Calculated properties

compound, space group, system, theory, remark, result
Ti4Ta4CrMo, P-1, -2.4% biaxial strain in the (001) plane, HSE06, -, calculated bandgap 0.00 eV
Br₂H₄O₂V, C2/m, -, PBEsol, not the ground state, magnetic moment 0.33 μB/atom
AlAs₂B₃P₂, R3m, -, PET-MAD-S 1.6 (machine-learned potential), -, enthalpy of formation -0.16 eV/atom
ordered AlAs₀.₂₅Sb₀.₇₅, I4̄2m, -, r2SCAN, -, average volume per atom 27.7 Å³ per atom
AsGa₄PSb₂, I4̄, under uniaxial strain of +1.5% in the [100] direction, HSE06, without LO-TO splitting, highest optical phonon frequency at Γ 342 1/cm
BaScSiF, P4/nmm, -0.75% biaxial strain in the (100) plane, PBEsol, without LO-TO splitting, highest optical phonon frequency at Γ 313 1/cm
CGe₆Si, P3m1, -, HSE06, -, min. optical phonon freq. at Γ (imag. as negative) 56.65 1/cm
CdHg₂Se₆Zn₃, P3m1, -, PBEsol, -, VRH shear modulus G 19.23 GPa; modulus of elasticity (Hill average) 51.80 GPa; second-order elastic constant C11 83.27 GPa; second-order elastic constant C12 40.36 GPa; second-order elastic constant C13 39.80 GPa; second-order elastic constant C33 103.2 GPa
ScAgTe2, P-4m2, -, LDA, -, average volume per atom 28.8 Å³ per atom
ordered Ti₄Zn₀.₅Cd₀.₅, Cmmm, -, LDA (VWN), doubtful: it includes the strain energy of another functional's geometry, excess enthalpy over a mechanical mixture of I4/mmm Ti₄Zn and I4/mmm Ti₄Cd 13.90 meV per atom
tetragonal barium molybdate, -, under uniaxial strain of +1.6% in the [100] direction, HSE06+BSE, -, binding energy of the lowest Q = 0 exciton 2.012 eV; spectral position of the lowest-energy bright exciton 3.870 eV; real part of the complex refractive index at 589 nm with excitonic effects 1.947
AgK₂O₄Sb, I4̄, -, AM05, doubtful, one-third of the trace of the high-frequency dielectric tensor 3.650; long-wavelength refractive index n_∞ averaged over polarisation directions 1.910
BiCa₂I, R3̄m, -, r2SCAN, without LO-TO splitting, highest optical phonon frequency at Γ 199 1/cm
BeCdHgS₄Zn, Pm, -, evGW@r²SCAN, -, calculated lowest direct bandgap 2.763 eV
C₂Mo₃N₂Ti, P3̄m1, -, MACE-MPA-0 (machine-learned potential), -, min. optical phonon freq. at Γ (imag. as negative) 70.09 1/cm
Ag₂Si, Immm, -, LDA, -, density of electronic states g(E) within roughly 0.2 eV on either side of the Fermi level 0.277 states/eV per atom; average band velocity magnitude at E_F 9.192 10⁵ m/s
delafossite CoO₂Pt, -, -, PBEsol, -, density of electronic states g(E) within roughly 0.2 eV on either side of the Fermi level 0.165 states/eV per atom; average band velocity magnitude at E_F 6.289 10⁵ m/s; VRH shear modulus G 107.2 GPa; modulus of elasticity (Hill average) 283.8 GPa; second-order elastic constant C11 378.3 GPa; second-order elastic constant C12 173.8 GPa
Cd3ZnTeS3, Pmm2, -, HSE06, -, average nearest-neighbor distance around Te (CN = 4) 2.710 Å
Al3Zr, P4/mmm, -, PBEsol, without LO-TO splitting, highest optical phonon frequency at Γ 276 1/cm
Ir₃Ni, Pm3̄m, -, r2SCAN, -, average band velocity magnitude at E_F 4.667 10⁵ m/s; degree of spin polarisation around E_F -9.43 %; largest atomic spin magnetic moment 0.875 μ_B
CsH₂I, Pmmn, -, rVV10, without LO-TO splitting, highest optical phonon frequency at Γ 4210 1/cm
arsenic sulfoiodide (AsSI), C2/m, -, LDA, -, enthalpy of formation -0.40 eV/atom
AuRbS₂, Pmmm, -, MGGAC, -, direction-averaged hole mass m_h (harmonic mean) 0.881 m_0
Ge₅SSe₃Te, R3m, (0001) in-plane biaxial strain of -1%, PET-OMAD-S (machine-learned potential), -, min. optical phonon freq. at Γ (imag. as negative) 43.88 1/cm